According to vdW-DF3-opt1, Hg2Zn3S4Se in I-4m2, No. 119 has an electron effective mass of 0.06 m_e.

At the r2SCAN meta-GGA level, LaAg3In2 in P63/mmc, No. 194 (remark: doubtful) shows a density of states within about 0.4 eV of the Fermi level of 0.332 states/eV per atom.

According to PBEsol+D3(BJ), a neutral vacancy on the Mg sublattice in MgHgS2 in I-42d, No. 122 (40-atom cell) (remark: doubtful: the moment doesn't fit the electron count, so bands are partly filled on this k-mesh) has a calculated widest gap near the Fermi level of 1.135 eV and a calculated gap between filled and empty levels of 0.000 eV.

At the r2SCAN+SOC level, the (11-20) surface of Mg3Y4Bi in R-3m (13.3 Å film) shows a density of states within about 0.2 eV of the Fermi level of 0.928 states/eV per atom.

At the mBEEF level, AgBrCl in Cm, No. 8 shows a density of states within about 0.2 eV of the Fermi level of 0.774 states/eV per atom and a mean Fermi velocity of 2.982 10⁵ m/s.

According to DFT (PBEsol), HfAg7Au in Imm2, No. 44 has a calculated band gap of 0.00 eV.

According to optPBE-vdW, the (100) surface of SrMn2C2 in I4/mmm (7.1 Å film) has a magnetic moment of 0.57 μB/atom.

According to bond-order (force field), Cd6Te5Se in I222, No. 23 (remark: doubtful: it relaxed to a cell whose proportions differ from the given one's by over 8%) has a shear modulus (Hill average) of 17.17 GPa, a Young's modulus (Hill average) of 45.60 GPa, a highest zone-centre vibration of the computed cell of 253.1 cm⁻¹, an energy of mixing from CdTe and CdSe in the P3121 structure of -14.97 meV/atom, a Poisson's ratio (Hill average) of 0.328 and a longitudinal speed of sound in a polycrystal of 3.155 km/s.

At the DFT-LDA level, MgSc2Mn (110) in P4/mmm, No. 123 (8.9 Å film) (remark: doubtful: it includes the strain energy of another functional's geometry) shows a surface energy of 1.49 J/m2.

According to r2SCAN meta-GGA, a neutral vacancy on the C sublattice (site 2 of 4) in Ta6WC7 in P-1, No. 2 (42-atom cell) has a mean outward shift of the defect site's first shell of neighbours of 0.048 Å and a largest shift of a host atom of 0.176 Å.

As measured, bulk TiO2 (anatase, I41/amd) has a band gap of 3.2 eV (bulk). At the HSE03 level, ramsdellite titanium dioxide (100) in Pnma, No. 62 (18.8 Å film) shows a calculated band gap of 3.93 eV.

At the r2SCAN+SOC level, HfTi2Si2 (100) in P4/mbm, No. 127 (3.4 Å film) shows a surface energy of 2.57 J/m2.

At the EAM (force field) level, Fe2CoNiPt2 in Amm2, No. 38 shows an energy of mixing from FeCoPt and FeNiPt in the P63/mmc structure of 0.098 meV/atom.

According to HSE06 hybrid DFT, a (010)-cut slab of HgGa2Se2 (about 9 Å thick ({11-20} on the underlying hexagonal axes), with Te for the outermost Se) has an ionization potential of 5.02 eV.

At the HSE06+D3(BJ) level, the neutral S self-interstitial in NbMo2ReS8 in Imm2, No. 44 (24-atom cell, from the pure elements) (remark: doubtful: it includes the strain energy of another functional's geometry) shows a formation energy of 1.93 eV.

At the r2SCAN+SOC level, the (111) surface of MgPt3 in Pm-3m (9.0 Å film) shows a calculated band gap of 0.00 eV.

According to HSE06 hybrid DFT, a (110) film of TaPd2Zn (about 8 Å thick) has a calculated band gap of 0.00 eV.

According to DFT (PBEsol), Ni incorporated on the Zn sublattice (site 2 of 3) in Ba2Zn4AlSn3 in C222, No. 21 (1 in 12) has a density of states within about 0.4 eV of the Fermi level of 0.356 states/eV per atom.

At the DFT (PBEsol) level, InGaTe in P3m1, No. 156 shows a lowest optical phonon at the zone centre (negative if imaginary) of 75.04 cm⁻¹.

According to LAK, a neutral vacancy on the O sublattice in alpha-cristobalite silica in P41212, No. 92 (24-atom cell) has a median energy of the optical transitions of 13.24 eV.

According to r2SCAN meta-GGA, LaY4P5 (100) in Immm, No. 71 (8.0 Å film) has a mean distance to the nearest neighbour of 2.731 Å, a distance between the film's outermost nuclei of 6.223 Å and a shortest distance between two atoms of 2.669 Å.

At the HSEsol level, WZnAl2 (100) in I-4m2, No. 119 (7.4 Å film) shows a calculated band gap of 0.00 eV.

At the r2SCAN meta-GGA level, a neutral Hf-on-Zr antisite in HfZrAsP in P-6m2 (32-atom cell) shows a density of states within about 0.4 eV of the Fermi level of 0.276 states/eV per atom.

According to HSE06@PBE, CdPbHg2Zn2S6 in P1, No. 1 has a calculated band gap of 1.53 eV.